Simulation summary

According to r2SCAN ΔSCF, a Ga atom (neighbours O at 1.86, 1.88, 1.89, 2.09 and 2.11 Å; nearest metal Zn at 2.96 Å) in amorphous InGaZnO4 (defect-free, quenched sample 1) (remark: not checked against measurements; a learned potential made the glass) has a Ga 2p binding energy relative to the average for gallium in the defect-free film of -0.02 eV.

According to rev-vdW-DF2, the reaction RuCp2* → Ru(cyclo[CCHCHCHCH])(Cp)* + H* on Ru(0001) precovered with 1.9 (Cp) per nm² (slab cell with a surface area of 1.59 nm²) (remark: this method missed its lab check on clean surfaces' barriers; it binds differently on the clean surface) has a transition-state energy relative to that on the clean surface, both referenced to the gas phase of 0.31 eV.

According to optB88-vdW//r2SCAN+rVV10, bis(cyclopentadienyl)dimethylhafnium adsorbed on a full inhibitor layer of acetylacetone (enol) (bound by Hacac → C5H7O2* + ½ H2; 2.7 per nm²) on clean W(110) surface (in-plane cell area 1.48 nm²) (remark: not checked against measurements) has an E_ads of the molecule (negative = bound) of -0.80 eV.

According to HSE06-D3//r2SCAN+rVV10, SiH4 adsorbed on Si(100)-(2×1), with one H on each dimer atom (coverage 0.85 per nm², intact) (remark: not checked against measurements) has an E_slab+ads − E_slab − E_ads,free of -0.30 eV.

At the r2SCAN on HSE06 geometries level, the (Al(Si)–Cuᵢ) defect complex in α-quartz SiO₂ in P3₂21, no. 154 (charge -1, spin 1/2, about C2 symmetry, nucleus: Cu with 2 O at 2.07 Å and 1 Si at 2.30 Å, part of the defect and with the most spin) (remark: transition-metal guests' couplings missed their lab check; this charge is never the stable one; much of the isotropic part may be the PAW potential's error; the orbital term is left out, and may be large) shows a copper-63 isotropic hyperfine parameter of 3395 MHz.

At the r2SCAN+rVV10 level, the etch step (*Ge)(*GeH)2GeH + H(g) → (*GeH)2GeH2 + *Ge• (H• breaking the Ge-Ge back bond) on Ge(110), with one H on each top Ge atom (1.36 nm² cell) (remark: this method missed its lab check on barriers; no saddle was found; semilocal DFT tends to lower or remove radicals' barriers) shows a kinetic barrier from the starting point of the reaction pathway of 0.00 eV.

At the B2GP-PLYP-D3(BJ)//ωB97X-D3(BJ) level, electron attachment to an isolated TaO(OH) molecule with dissociation into neutral TaO and the OH⁻ anion (remark: not checked against measurements) shows a thermochemical threshold at 0 K of 3.21 eV.

At the DD-PBE0 on HSE06 geometries level, the (B(Ge)–V(Si)) defect complex in zinc-blende Si₀.₅Ge₀.₅ in F-43m, no. 216 (an ordered alloy, charge 0, spin 1/2, about Cs symmetry, nucleus: Si with 4 Ge at 2.40 to 2.41 Å, 6.08 Å from the atom with the most spin, mean of 2 alike) (remark: the isotropic part lacks core polarization) shows a Si-29 contact hyperfine constant of -12.5 MHz and a ²⁹Si anisotropic HFCC A_aniso (A∥ = A_iso + 2A_aniso) of -2.55 MHz.

According to HSE06+rVV10 on r2SCAN+rVV10 geometries, Cr/1H-WSe₂ free-standing monolayer with a four-Se vacancy cluster made of two adjacent empty columns (one Cr atom) (remark: not checked against measurements; assumes that the spin changes freely; leaving the opening costs more) has a trans-sheet penetration energy barrier measured from the as-landed position of 1.90 eV.

According to DFT (PBEsol), interstitial C (Cᵢ) diffusion in ZnO (path: the lowest for long-range travel within one plane, charge +4) (remark: a rival form or path lies close; not checked against measurements) has a ΔP_min, lowest principal value of the transition-state elastic dipole tensor less the orientational average of the ground-state one (P > 0 for expansion) of -5.1 eV, an intermediate principal component of the activation elastic dipole, saddle point minus orientation-averaged ground state (positive if it expands the crystal) of -2.2 eV and a maximum eigenvalue of the elastic dipole difference P_saddle − ⟨P_gs⟩, with ⟨ ⟩ the average over orientations (positive = expansive) of 1.2 eV.

At the r2SCAN+rVV10 level, a self-supporting (011)-cut sheet of orthorhombic HfO₂ (polar space group Pmn2_1, No. 31) made up of 5 layers of cations (indexed on a 3.4 × 5.1 × 3.8 Å cell, with 4 H2O taken up on each face per 43 Å² cell, faces named by its polarization as cut) (remark: not checked against measurements; the film left that phase as it relaxed, and what it became depends on the search) shows an average Bader charge on the cations of cation plane 1, counting from the surface with positive polarization charge of 2.66 e, an average Bader charge on the cations of cation plane 2, counting from the surface with positive polarization charge of 2.66 e, an average Bader charge on the cations of cation plane 3, counting from the surface with positive polarization charge of 2.66 e, an average Bader charge on the cations of cation plane 4, counting from the surface with positive polarization charge of 2.66 e and an average Bader charge on the cations of cation plane 5, counting from the surface with positive polarization charge of 2.66 e.

At the scalar-relativistic Hartree-Fock level, a pair of neutral Be and W atoms in vacuum (lowest-energy electronic solution found, vs. two non-interacting atoms) (remark: not checked against measurements; lacks spin-orbit coupling, which matters here) shows an interaction energy at a separation of 2.2 Å of -0.074 eV.